Calculated properties

Calculations on Mg3Y3Pd2Au (P-62m) with PET-MAD-S 1.6 (machine-learned potential) yield a shear modulus (Hill average) of 21.32 GPa, a Young's modulus (Hill average) of 57.89 GPa, an elastic constant C11 of 88.81 GPa, an elastic constant C12 of 49.96 GPa, an elastic constant C13 of 63.04 GPa and an elastic constant C33 of 80.77 GPa.
Calculations on Pb4Cd3S5Te2 (Cm) with PET-MAD-S 1.6 (machine-learned potential) yield a shear modulus (Hill average) of 20.78 GPa, a Young's modulus (Hill average) of 53.53 GPa and a Poisson's ratio (Hill average) of 0.288.
Calculations on VMnCoPt (P-1) with MACE-MPA-0 (machine-learned potential) yield a shear modulus (Hill average) of 114.2 GPa, a Young's modulus (Hill average) of 282.7 GPa, a Poisson's ratio (Hill average) of 0.237, a longitudinal speed of sound in a polycrystal of 5.367 km/s, a transverse speed of sound in a polycrystal of 3.150 km/s and an elastic Debye temperature of 442.4 K.
Calculations on W3MoN4 (Pmn2_1) with PET-OMat-S (machine-learned potential) yield a shear modulus (Hill average) of 135.0 GPa, a Young's modulus (Hill average) of 359.7 GPa, a Poisson's ratio (Hill average) of 0.332, a longitudinal speed of sound in a polycrystal of 6.155 km/s, a transverse speed of sound in a polycrystal of 3.087 km/s and an elastic Debye temperature of 473.7 K.
Calculations on EuZnSbF (P4/nmm) with SevenNet-0 (machine-learned potential) yield a shear modulus (Hill average) of 15.42 GPa, a Young's modulus (Hill average) of 42.03 GPa, an elastic constant C11 of 86.01 GPa, an elastic constant C12 of 43.40 GPa, an elastic constant C13 of 37.63 GPa and an elastic constant C33 of 59.57 GPa.
Calculations on RbKAu2S2 (Amm2) with SevenNet-0 (machine-learned potential) yield a shear modulus (Hill average) of 3.36 GPa, a Young's modulus (Hill average) of 8.99 GPa and a Poisson's ratio (Hill average) of 0.340.
With MACE-MPA-0 (machine-learned potential), we obtain for MoNi4 (I4/m) a shear modulus (Hill average) of 91.00 GPa, a Young's modulus (Hill average) of 240.1 GPa, an elastic constant C11 of 311.0 GPa, an elastic constant C12 of 155.6 GPa, an elastic constant C13 of 188.8 GPa and an elastic constant C33 of 304.1 GPa. When Ni0.8Mo0.2 (alloy, Fm-3m) is measured, the Young's modulus is 189 GPa (film, electrodeposited, 29 wt% Mo, about 6 nm grains, nanoindentation).
With PET-OMat-S (machine-learned potential), we obtain for Ca2Pd2In3 (C2/m) a shear modulus (Hill average) of 24.74 GPa, a Young's modulus (Hill average) of 64.90 GPa, a Poisson's ratio (Hill average) of 0.312, a longitudinal speed of sound in a polycrystal of 3.756 km/s, a transverse speed of sound in a polycrystal of 1.964 km/s and an elastic Debye temperature of 228.1 K.
With PET-OMAD-S (machine-learned potential), we obtain for Ag8Sn (I4/mmm) a shear modulus (Hill average) of 32.14 GPa, a Young's modulus (Hill average) of 87.50 GPa, an elastic constant C11 of 153.6 GPa, an elastic constant C12 of 68.33 GPa, an elastic constant C13 of 90.45 GPa and an elastic constant C33 of 139.9 GPa.
Calculations on MgZnPbSnTe4 (P2/m) with PET-OMAD-S (machine-learned potential) yield a shear modulus (Hill average) of 20.84 GPa, a Young's modulus (Hill average) of 54.36 GPa, a highest zone-centre vibration of the computed cell of 192.6 cm⁻¹, a Poisson's ratio (Hill average) of 0.304, a longitudinal speed of sound in a polycrystal of 3.285 km/s and a transverse speed of sound in a polycrystal of 1.743 km/s.
Calculations on NbPtAg4 (P2/m) with PET-MAD-S 1.6 (machine-learned potential) yield a shear modulus (Hill average) of 23.11 GPa, a Young's modulus (Hill average) of 65.43 GPa, a Poisson's ratio (Hill average) of 0.416, a longitudinal speed of sound in a polycrystal of 3.708 km/s, a transverse speed of sound in a polycrystal of 1.408 km/s and an elastic Debye temperature of 184.7 K.
With GGA-PBEsol, we obtain for CsKPdH6 (F-43m) a shear modulus (Hill average) of 5.49 GPa, a Young's modulus (Hill average) of 14.66 GPa, a highest zone-centre vibration of the computed cell of 1948 cm⁻¹, an energy of mixing from K2PdH6 and Cs2PdH6 in the Fm-3m structure of 16.46 meV/atom, a Poisson's ratio (Hill average) of 0.335 and a longitudinal speed of sound in a polycrystal of 2.707 km/s.